A15 V3Au
functional: r²SCAN
lowest zone-centre optic mode frequency (negative when imaginary): 86.29 cm⁻¹

SiN3Cl (P21/m)
functional: r²SCAN
remark: without LO-TO splitting
top zone-centre optical mode: 2200 cm⁻¹

Al3GaC2O2 (Fmm2), +1.6% uniaxial strain along [010], other dimensions held
functional: r²SCAN
strain energy: 2.604 meV per atom
uniaxial stress σ (positive in tension): 4.476 GPa

ordered Rb0.5Na0.5LiSe (P4mm), using the RbNaLi2S2 cell parameters
functional: HSE06+BSE
real part of the complex refractive index at 589 nm with excitonic effects: 2.382

TiTaV2Ge2 (P4mm)
functional: PBEsol+DMFT
long-time d-shell moment in the paramagnet (maximum over sites): 0.143 μ_B
maximum equal-time d-shell moment: 1.821 μ_B
quasiparticle mass renormalisation: 1.176

zircon-type ZrSiO4, +2% biaxial strain parallel to (110)
functional: HSE06+BSE
binding energy of the lowest Q = 0 exciton: 0.884 eV
lowest bright exciton energy: 5.761 eV
real part of the complex refractive index at 589 nm with excitonic effects: 2.046
lab value: unstrained ZrSiO4 (zircon, I41/amd): refractive index = 1.96 (at 589 nm, average over directions)

Pb3CdSn2S6 (C2/m)
functional: SevenNet-l3i5 (machine-learned potential)
remark: without LO-TO splitting
top zone-centre optical mode: 244 cm⁻¹

Hf5BN4 (I4/m), at 6 gigapascals
functional: r²SCAN
cell length a: 7.206 Å
c lattice constant: 4.532 Å
ρ_calc: 13.54 g/cc
mean nearest-neighbour distance: 2.253 Å

KSeO2Br (P21/m)
functional: r²SCAN
remark: doubtful
hole effective mass (harmonic mean over directions): 0.630 mₑ

CdAg5 (P4/mmm)
functional: r²SCAN
heat of formation: -0.02 eV atom⁻¹

Cs2KSbF6 (Fm-3m)
functional: PBEsol
remark: without LO-TO splitting
top zone-centre optical mode: 457 cm⁻¹

half-Heusler MgAuSn (F-43m)
functional: PBEsol
ρ(300 K): 7.3 μΩ·cm

Sc2AlN3 (C2/m), strained +2.25% in shear between [010] and [100]
functional: r²SCAN
theoretical E_g: 0.73 eV

ZnP2 (P-3m1), using the HgP2 cell parameters
functional: r2SCAN+rVV10
lowest zone-centre optic mode frequency (negative when imaginary): -33.01 cm⁻¹

Al2NP (P3m1)
functional: vdW-DF2
lowest zone-centre optic mode frequency (negative when imaginary): 154.5 cm⁻¹

CaTi2S5 (C2)
functional: HSE06
effective mass of electrons: 1.19 mₑ